Computed values

wurtzite AlN, Re_Al defect, M_tot = 0 μ_B at q = 0, M_tot = 1 μ_B at q = -1, metastable state at q = -1
functional: DFT-HSE06
remark: such values missed their lab check
emission linewidth at 0 K for hole capture by the -1 charge state: 0.52 eV

alpha-Al2O3 (R-3c, rhombohedral), Ag_Al defect, M_tot = 1 μ_B at q = +1, M_tot = 2 μ_B at q = 0
functional: DD-r2SCAN
remark: such values missed their lab check
0 K emission peak width (FWHM) for capture of a CBM electron by the +1 charge state: 0.75 eV
emission linewidth at 0 K for hole capture by the 0 charge state: 0.62 eV

monoclinic HfO2 (P21/c, monoclinic), Ni_i defect, M_tot = 0 μ_B at q = 0, M_tot = 1 μ_B at q = -1
functional: DFT-HSE06
remark: one charge is never the lowest (negative U); the host also self-traps holes; such values missed their lab check
emission linewidth at 0 K for hole capture by the -1 charge state: 0.55 eV

4H-SiC, As_Si–Vac_Si center, hk configuration on the Si sublattice, M = 2 μB (q = +1) and 3 μB (q = 0), metastable geometry in the +1 charge state
functional: DD-r2SCAN
remark: the same atoms are lower as another defect; may be a broken-symmetry spin state; the spin is unsure; such values missed their lab check
0 K emission peak width (FWHM) for capture of a CBM electron by the +1 charge state: 0.32 eV
emission linewidth at 0 K for hole capture by the 0 charge state: 0.34 eV

beta-Si3N4 (P63/m), O on N's site next to interstitial H, on the N site with 3 Si neighbours at a mean 1.73 Å, net spin 0 μB at charge +2 and 1 μB at charge +1
functional: DD-r2SCAN
remark: one charge is never the lowest (negative U); the pair isn't bound at some charges; such values missed their lab check
emission linewidth at 0 K for hole capture by the +1 charge state: 0.63 eV

beta-Ga2O3 (C2/m, monoclinic), Ca_Ga–Vac_O center, CN(Ga site) = 6 O at 2.00 Å on average, CN(O site) = 3 Ga at 1.87 Å on average, total moment 1 μ_B in the 0 charge state and 0 μ_B in the -1 charge state, using the metastable structure of the 0 charge state
functional: HISS
remark: one charge is never the lowest (negative U); such values missed their lab check
0 K emission peak width (FWHM) for capture of a CBM electron by the 0 charge state: 0.56 eV

diamond cubic Si, Ga_Si–Te_Si center, M_tot = 0 μ_B at q = +1, M_tot = 1 μ_B at q = 0
functional: HISS
remark: depends on the cell's size; such values missed their lab check
emission linewidth at 0 K for hole capture by the 0 charge state: 0.06 eV

ordered Hf0.5Zr0.5O2 (Pc, monoclinic), Ag_Hf defect, M_tot = 1 μ_B at q = -2, M_tot = 0 μ_B at q = -3
functional: DD-r2SCAN
remark: the host also self-traps holes; such values missed their lab check
emission linewidth at 0 K for hole capture by the -3 charge state: 0.53 eV

hexagonal GaN, F_N–Mn_Ga center, M_tot = 4 μ_B at q = +2, M_tot = 5 μ_B at q = +1
functional: DD-r2SCAN
remark: such values missed their lab check
0 K emission peak width (FWHM) for capture of a CBM electron by the +2 charge state: 0.49 eV